First-principles data

1. Ca3RhGa3Ge2 (P-62m): r2SCAN formation energy -0.7 eV per atom
2. Hf2GaC (R-3m), neutral Ga vacancy, 28 atoms per supercell, pure elements as reference: r2SCAN defect formation enthalpy ΔH_f 2.3 eV
3. Ta2Co2AlSb (I-42d): r²SCAN+rVV10 calculated band gap 1.1 eV
4. NiAs-type SnCu (P63/mmc), Ga substituting for Cu, 1 in 16: PBEsol (remark: doubtful) N(E) within ~0.4 eV of E_F 0.326 states/eV per atom
5. Pd9Sn2Bi (P4/mmm), Zn at the Sn position, 1 in every 4 substituted: r²SCAN+SOC (remark: doubtful: the average over energy may be far from the value at the Fermi level itself, and can even change the other way) N(E) within ~0.4 eV of E_F 0.430 states/eV per atom
6. Cs2KMoBr4Cl2 (I4/mmm): optPBE-vdW cell volume per atom 36 Å3/atom
7. Sr2AuAg3Al4 (P-4m2), neutral Al antisite on the Ag site (5-fold site), 30 atoms per supercell, pure elements as reference: HSE06 (remark: doubtful: it includes the strain energy of another functional's geometry) defect formation enthalpy ΔH_f -0.2 eV
8. Sc2Ni2Si (Immm), (100) surface, 7.8 Å film: SOGGA N(E) within ~0.2 eV of E_F 0.808 states/eV per atom
9. Sr2Zn3O5, slab model of the (010) surface, approximately 8 Å thick, indexed in the ordered unit cell, with Mg on the outermost Zn sites: r2SCAN calculated band gap 2.3 eV
10. MgVO3 (Cmcm): HISS (remark: doubtful) calculated maximum gap around the Fermi energy 5.417 eV
11. Ba3Al2Sn2, slab model of the (100) surface, approximately 11 Å thick, with Ga on the outermost Al sites: rev-vdW-DF2 work function φ 3.2 eV
12. TaSi2 (tantalum disilicide) (P3_212), Ni at the Ta position, 1 in every 9 substituted: r²SCAN+rVV10 ΔE_sub 2.5 eV